According to vdW-DF3-opt2, a V_{Ge}× center in RhSc₂GeSi (space group C2/m) (30-atom cell) has a DOS within ~0.4 eV of EF of 0.671 states/eV per atom.
According to WC, Au9In3Bi2Sb (space group R3) has a DOS within ~0.4 eV of EF of 0.336 states/eV per atom.
At the DFT-HSE06 level, a Sn_{Ti} center in TiSi₂ (titanium disilicide) (space group P3₂12) (1 in 9) shows a DOS within ~0.4 eV of EF of 0.283 states/eV per atom.
According to DFT-PBEsol, BaPd2AsSb (space group Fmmm) (remark: doubtful: it relaxed to a cell whose proportions differ from the given one's by over 8%) has a DOS within ~0.4 eV of EF of 0.425 states/eV per atom.
According to WC, GaSc₃O (space group Pmmm) has a DOS within ~0.4 eV of EF of 0.577 states/eV per atom.
According to HSE12s, AgPt₉Y₂ (space group P4/mmm) has a DOS within ~0.4 eV of EF of 0.633 states/eV per atom.
According to DFT-PBEsol, a Hf_{Sc} center in L21 GaCu₂Sc (1 in 8) has a DOS within ~0.4 eV of EF of 0.317 states/eV per atom.
According to HSEsol, a neutral Nb-on-Ta antisite (site 1 of 2) in HfTa2Nb5N8 (space group P1) (32-atom cell) has a DOS within ~0.4 eV of EF of 0.209 states/eV per atom.
According to HSEsol, CoZr₃Ge₂ (space group Pnma) has a DOS within ~0.4 eV of EF of 0.470 states/eV per atom.
According to DFT-HSE06, a Bi_{Zr} center in Nb₂Zr₄C₃N₃ (space group C2/m) (1 in 12) has a DOS within ~0.4 eV of EF of 0.224 states/eV per atom.
According to DFT-PBEsol, a Cᵢ× center in SnAg₇ (space group Fm-3m) (32-atom cell) has a DOS within ~0.4 eV of EF of 0.274 states/eV per atom.
According to MS-PBEl, Pd₁₄FeTa (space group P4/mmm) has a DOS within ~0.4 eV of EF of 0.967 states/eV per atom, a spin polarization ratio near the Fermi energy of -10.57 % and a maximum local spin moment of 3.471 μ_B.
According to DFT-HSE06, ZrMnGa5 (space group P4/mmm) has a DOS within ~0.4 eV of EF of 0.309 states/eV per atom, a spin polarization ratio near the Fermi energy of -7.12 % and a maximum local spin moment of 3.066 μ_B.
At the mBEEF level, a Bi_{Si} center (6-fold site) in Pt₂Si₃ (space group P6₃/mmc) (4.17% Bi) shows a DOS within ~0.4 eV of EF of 0.299 states/eV per atom.
According to DFT (LDA), Rh substituting for Co in Hf3Co (space group Cmcm) (25% Rh) has a DOS within ~0.4 eV of EF of 1.170 states/eV per atom.
According to r²SCAN+rVV10, a Si_{Mo}× center in Ni₂MoSi₂ (space group P4/mbm) (30-atom cell) has a DOS within ~0.4 eV of EF of 0.269 states/eV per atom.